We ran HISS on Ti$_{2}$W$_{2}$C$_{3}$ (R3m, No. 160) and found that its DOS within ~0.4 eV of E$_{F}$ is 0.267 states/eV per atom.

We ran GAM on a neutral Se vacancy (VSe) (site 4 of 4) in NbWMo$_{2}$Se$_{8}$ (Imm2, No. 44) (24 atoms per supercell) (remark: doubtful: the cells may differ in a second way, such as a distortion that only some of them made, so their differences needn't come from the stated change) and found that its DOS within ~0.4 eV of E$_{F}$ is 0.193 states/eV per atom.

We ran HSE06 on a Ge atom occupying a Ga lattice site (GeGa) in Ga$_{2}$Al (P4/mmm, No. 123) (substitution level 1/36) and found that its DOS within ~0.4 eV of E$_{F}$ is 0.347 states/eV per atom.

When Pb substituting for Sb (4-fold site) in Ca2Rh4InSb3 (C222) (1 in 9) is calculated with r2SCAN+SOC, the DOS within ~0.4 eV of E$_{F}$ is 0.573 states/eV per atom.